Simulation summary

Formula, System, Theory, Remark, Result
polar orthorhombic (Pca21) HfO2 with Al on 6.25% of the cation sites and compensating vacancies on 1.56% of the O sites, "(111) film at -2% biaxial strain, one quasi-random Hf30Al2O63 cell, uniform polarization reversal through the tetragonal structure", r2SCAN, not checked against measurements; the polar phase is strongly distorted; the tetragonal structure is distorted, "barrier height for polarization switching 37.2 meV per formula unit; energy of the switched state relative to the initial state, with the dopant sites unchanged 35.5 meV per formula unit; switched charge density along c divided by two (Ps) 38.4 μC/cm²"
isolated neutral Ga–Mo diatomic system, "lowest electronic state found, classical scattering by the repulsive part of the potential, Mo striking Ga at rest, by laboratory energy", scalar-relativistic r2SCAN, not checked against measurements, nuclear stopping cross section at 238 eV 494 eV Å²; nuclear stopping cross section at 713 eV 916 eV Å²; nuclear stopping cross section at 2376 eV 1660 eV Å²; nuclear stopping cross section at 7128 eV 2700 eV Å²
freestanding (112)-oriented tetragonal Hf₀.₅Zr₀.₅O₂ (P42/nmc) thin film with a thickness of 8 cation layers, "indexed on a 3.6 × 3.6 × 5.2 Å cell, Hf and Zr in alternate planes, with 3 × (O added as a peroxide) on each face per 37 Å² cell", r2SCAN+rVV10, not checked against measurements; it may have no barrier to the lower form; only metastable; the k-mesh can miss a band edge, electron affinity from the bulk band edge for the surface with the higher vacuum level 4.04 eV; bulk-referenced electron affinity (lower-vacuum-level side) 3.80 eV
short-circuited Au(111)/Pca2_1-Hf₀.₅Zr₀.₅O₂(001)/Au(111) heterostructure, "8 cation planes thick, ordered alloy, fcc Au strained to fit the film, abrupt single-domain model, polarization counted from cubic fluorite, planes counted from the interface that the polarization points away from", r2SCAN+rVV10, not checked against measurements; an electrode reconstructed, mean Bader charge per cation in cation plane 1 2.61 e; mean Bader charge per cation in cation plane 2 2.67 e; mean Bader charge per cation in cation plane 3 2.68 e; mean Bader charge per cation in cation plane 4 2.68 e; mean Bader charge per cation in cation plane 5 2.68 e; mean Bader charge per cation in cation plane 6 2.68 e